Simulation summary

Ni substituting for Au (next to 3 Au) in La2Au3Cu [Pmm2] (1 in 12) was studied in HSEsol, where its DOS within ~0.4 eV of EF equals 0.557 states/eV per atom.
The point defect Al_Cd in Cs2Cd2AsBi [P4mm] (substituted fraction x = 1/8) was studied in r2SCAN+rVV10+SOC, where its ΔE_sub equals 0.4 eV.
Within rev-vdW-DF2, the lead hafnate (110) surface [C2/m] (t_film = 3.7 Å) (remark: doubtful: it includes the strain energy of another functional's geometry) is found to have an E_surf of 0.6 J m-2.
Within r2SCAN, the CrV3 (010) surface [Immm] (t_film = 6.2 Å) is found to have a vacuum work function of 4.9 eV.
The point defect In_Al in Al2Pt2MgCa [P-3m1] (substituted fraction x = 1/12) was studied in r2SCAN, where its DOS within ~0.4 eV of EF equals 0.351 states/eV per atom.
Within PBEsol, SnMg4Te5 [Imm2] is found to have a formation energy per atom of -0.6 eV/atom.
Within HISS, tricalcium aluminate [I4/mmm] is found to have an effective mass of electrons of 0.62 mₑ.
the VTi2WC4 (11-20) surface [R3m] (t_film = 6.0 Å) was studied in r2SCAN+SOC, where its vacuum work function equals 4.0 eV.